Formula & Symmetry & Method & Remark & Result & measured \\
\hline
cubic Tm$_{2}$O$_{3}$ & - & HSE06 & 4f levels left out & calculated VBM–CBM gap 5.63 eV & band gap 5.4 eV \\
intermetallic PaRuPt$_{2}$ & P4/mmm & r²SCAN & - & unscreened Drude plasma energy 4.65 eV; smallest eigenvalue of the unscreened plasma frequency tensor 4.47 eV; lowest bulk plasmon energy 14.50 eV; opaque-surface solar absorptance α$_{sol}$ 47 %; light transmittance τ$_{v}$ of a 10 nm layer 22 %; hyperbolic bandwidth 0.00 eV & - \\
sodium silver palladium fluoride (Na$_{2}$AgPdF$_{6}$) & P1 & r²SCAN & - & volume 14.2 Å³ per atom & - \\
intermetallic Hf$_{5}$Fe$_{4}$Rh & P4/mmm & r²SCAN & - & highest spin moment in any atom-centred sphere 1.20 Bohr magnetons & - \\
CeS$_{4}$Cl$_{4}$ & P$\bar{1}$ & r2SCAN+rVV10 & - & net magnetic moment μ 0.05 μ_B/atom & - \\
Li3Mn2Cl7 & Cmc21 & r2SCAN+U & - & Li–Cl nearest-neighbor distance 2.42 Å; Mn–Cl nearest-neighbor distance 2.50 Å & - \\
intermetallic Ba$_{2}$PtSn$_{3}$ & Fmmm & r²SCAN & - & mean Bader effective charge Q$_{B}$ of Ba 1.31 e; mean Bader effective charge Q$_{B}$ of Pt -1.29 e; mean Bader effective charge Q$_{B}$ of Sn -0.45 e & - \\
Sr3In2N4 & C2/c & r²SCAN & - & ΔE$_{f}$ -0.53 eV/atom & - \\
Ni2MnTe3 & P21/m & r2SCAN+rVV10 & - & net magnetization 0.22 T; spin polarisation P(E$_{F}$) 34 % & - \\
sodium iridium silver hydride (Na$_{2}$IrAgH$_{6}$) & P$\bar{3}$m1 & r²SCAN & - & mean Bader effective charge Q$_{B}$ of Na 0.86 e; mean Bader effective charge Q$_{B}$ of Ir 0.00 e; mean Bader effective charge Q$_{B}$ of Ag 0.24 e; mean Bader effective charge Q$_{B}$ of H -0.33 e & - \\
Ba$_{2}$CdAsP & Cmc2$_{1}$ & HSE06 & - & calculated VBM–CBM gap 1.29 eV & - \\
Sr2Rh4SnGe3 & P-4m2 & r²SCAN & - & Fermi-level DOS including spin-orbit effects 0.46 per eV per atom & - \\
strontium calcium lanthanum telluride (SrCa$_{2}$LaTe$_{4}$) & P2/m & r2SCAN+rVV10 & - & EFG V$_{zz}$ (Sr) -0.35 ×10²¹ V/m²; (V$_{xx}$ − V$_{yy}$)/V$_{zz}$ at the Sr site 0.11; magnitude of the Sr quadrupole coupling constant 2.57 MHz; position of the highest-frequency peak in the strontium NQR spectrum 0.428 MHz; EFG V$_{zz}$ (La) -0.71 ×10²¹ V/m²; (V$_{xx}$ − V$_{yy}$)/V$_{zz}$ at the La site 0.64 & - \\
CoMn$_{2}$Ti$_{3}$(PO$_{4}$)$_{6}$ & P1 & r2SCAN+U & - & C$_{44}$ 61.1 GPa; C$_{55}$ 59.2 GPa; C$_{66}$ 58.7 GPa; C$_{14}$ 1.4 GPa; C$_{15}$ -0.9 GPa; C$_{16}$ 1.0 GPa & - \\
RbCeSi$_{2}$O$_{6}$ & C2/c & r2SCAN+U & - & ΔE$_{f}$ -3.19 eV/atom & - \\
calcium palladium antimonide (Ca$_{5}$Pd$_{2}$Sb) & I4/mcm & r²SCAN & - & Fermi-level DOS projected onto Ca 3d orbitals (per eV per Ca atom) 0.34; Fermi-level DOS projected onto Pd 4d orbitals (per eV per Pd atom) 0.091; Fermi-level DOS projected onto Sb 5s orbitals (per eV per Sb atom) 0.012; Fermi-level DOS projected onto Sb 5p orbitals (per eV per Sb atom) 0.32 & - \\